| compound | case | method | remark | result |
|---|---|---|---|---|
| unfunctionalized RuAl(110) | ordered monolayer of the thiol C6H5F9S (R-SH → RS* + ½ H2, R = 1H,1H,2H,2H-perfluorohexyl), grafting density 2.66 molecules/nm², 1 per simulation cell | BEEF-vdW on rev-vdW-DF2 geometries | not checked against measurements; r2SCAN+rVV10's magnetism here may be an artefact | reaction energy per molecule (from the uncoated surface and the gas, negative if favourable) -2.30 eV; work function of the uncoated surface 4.91 eV |
| bare (0001)-oriented cobalt surface | ordered monolayer of the carboxylic acid C7HF5O2 (R-COOH → RCOO* + ½ H2, R = pentafluorophenyl), grafting density 2.72 molecules/nm², 1 per simulation cell | BEEF-vdW on rev-vdW-DF2 geometries | not checked against measurements | reaction energy per molecule (from the uncoated surface and the gas, negative if favourable) -1.02 eV; work function of the uncoated surface 5.14 eV |
| bare (-111)-oriented monoclinic ZrO$_2$ surface | ordered monolayer of the carboxylic acid C13H23F3O2 (R-COOH → RCOO* + H*, R = 12,12,12-trifluorododecyl, H* on a surface anion), grafting density 4.51 molecules/nm², 2 per simulation cell | optB88-vdW on rev-vdW-DF2 geometries | not checked against measurements | reaction energy per molecule (from the uncoated surface and the gas, negative if favourable) -3.20 eV |
| unpassivated (0001) face of hexagonal La$_2$O$_3$ | ordered monolayer of C6H6O (R-OH → RO* + H*, R = phenyl, H* on a surface anion), grafting density 2.99 molecules/nm², 2 per simulation cell | r²SCAN+rVV10 on rev-vdW-DF2 geometries | not checked against measurements; includes a rearrangement of the surface | reaction energy per molecule (from the uncoated surface and the gas, negative if favourable) -1.89 eV |
| bare WC(0001), ending in W | ordered monolayer of the amine C8H19N (R-NH2 → RNH2*, R = octyl), grafting density 5.47 molecules/nm², 2 per simulation cell | rev-vdW-DF2 | not checked against measurements | reaction energy per molecule (from the uncoated surface and the gas, negative if favourable) -1.60 eV; reaction energy per area (from the uncoated surface and the gas, negative if favourable) -8.7 eV/nm²; work function of the uncoated surface 5.11 eV |
| bare (111)-oriented gold surface | ordered monolayer of the sulfonic acid C10H5F17O3S (R-SO3H → RSO3* + ½ H2, R = 1H,1H,2H,2H-perfluorodecyl), grafting density 2.29 molecules/nm², 1 per simulation cell | optB88-vdW on rev-vdW-DF2 geometries | not checked against measurements; without the herringbone reconstruction | reaction energy per molecule (from the uncoated surface and the gas, negative if favourable) -1.10 eV |
| bare (111)-oriented rhodium surface | ordered monolayer of the carboxylic acid C13H10O2 (R-COOH → RCOO* + ½ H2, R = biphenyl-4-yl), grafting density 3.22 molecules/nm², 1 per simulation cell | rev-vdW-DF2 | not checked against measurements | reaction energy per molecule (from the uncoated surface and the gas, negative if favourable) -1.35 eV; reaction energy per area (from the uncoated surface and the gas, negative if favourable) -4.3 eV/nm²; work function of the uncoated surface 5.46 eV |
| bare w-ZnO(10-10) | ordered monolayer of the alcohol C12H26O (R-OH → RO* + H*, R = dodecyl, H* on a surface anion), grafting density 4.47 molecules/nm², 3 per simulation cell | r²SCAN+rVV10 on rev-vdW-DF2 geometries | not checked against measurements; protons moved, so the layer isn't quite the equation's product | reaction energy per molecule (from the uncoated surface and the gas, negative if favourable) -2.40 eV |
| bare AlN(10-10) | ordered monolayer of the alcohol C12H26O (R-OH → RO* + H*, R = dodecyl, H* on a surface anion), 3.24 molecules per nm², 1 per cell | rev-vdW-DF2 | not checked against measurements | reaction energy per molecule (from the uncoated surface and the gas, negative if favourable) -4.07 eV; reaction energy per area (from the uncoated surface and the gas, negative if favourable) -13.2 eV/nm² |
| bare (111)-oriented iridium surface | ordered monolayer of the sulfonic acid C4H10O3S (R-SO3H → RSO3* + ½ H2, R = butyl), grafting density 3.93 molecules/nm², 1 per simulation cell | optB88-vdW on rev-vdW-DF2 geometries | not checked against measurements; a thicker slab probably binds a little more strongly | reaction energy per molecule (from the uncoated surface and the gas, negative if favourable) -1.41 eV |
| bare Al(111) | ordered monolayer of the alcohol C8H18O (R-OH → RO* + ½ H2, R = octyl), 4.84 molecules per nm², 1 per cell | rev-vdW-DF2 | not checked against measurements; a thicker slab binds a little more weakly | reaction energy per molecule (from the uncoated surface and the gas, negative if favourable) -1.64 eV; reaction energy per area (from the uncoated surface and the gas, negative if favourable) -7.9 eV/nm² |
| bare (111)-oriented platinum surface | ordered monolayer of the phosphonic acid C8H19O3P (R-PO(OH)2 → RPO3H* + ½ H2, R = octyl), grafting density 4.28 molecules/nm², 2 per simulation cell | rev-vdW-DF2 | not checked against measurements; includes a rearrangement of the surface | reaction energy per molecule (from the uncoated surface and the gas, negative if favourable) -1.38 eV; reaction energy per area (from the uncoated surface and the gas, negative if favourable) -5.9 eV/nm² |
| unfunctionalized NiAl(110) | ordered monolayer of the thiol C8H18S (R-SH → RS* + ½ H2, R = octyl), grafting density 3.46 molecules/nm², 2 per simulation cell | optB88-vdW on rev-vdW-DF2 geometries | not checked against measurements | reaction energy per molecule (from the uncoated surface and the gas, negative if favourable) -2.02 eV |
| β-Ga$_2$O$_3$, clean (010) surface | ordered monolayer of the thiol C4H10S (R-SH → RS* + H*, R = butyl, H* on a surface anion), grafting density 2.91 molecules/nm², 2 per simulation cell | r²SCAN+rVV10 on rev-vdW-DF2 geometries | not checked against measurements; the uncoated surface has a lower, rebuilt form | reaction energy per molecule (from the uncoated surface and the gas, negative if favourable) -2.81 eV |
| bare (001)-oriented monoclinic HfO$_2$ surface | ordered monolayer of the thiol C11H22S (R-SH → RS* + H*, R = undec-10-enyl, H* on a surface anion), grafting density 2.53 molecules/nm², 2 per simulation cell | BEEF-vdW on rev-vdW-DF2 geometries | not checked against measurements; the surface may rebuild to a lower form; includes a rearrangement of the surface | reaction energy per molecule (from the uncoated surface and the gas, negative if favourable) -1.73 eV |
| clean rutile SnO$_2$(110) slab | ordered monolayer of the phosphonic acid C4H11O3P (R-PO(OH)2 → RPO3H* + H*, R = butyl, H* on a surface anion), grafting density 4.66 molecules/nm², 2 per simulation cell | r²SCAN+rVV10 on rev-vdW-DF2 geometries | not checked against measurements; sensitive to the slab's thickness; not every molecule is bonded to the surface; protons moved, so the layer isn't quite the equation's product | reaction energy per molecule (from the uncoated surface and the gas, negative if favourable) -3.15 eV |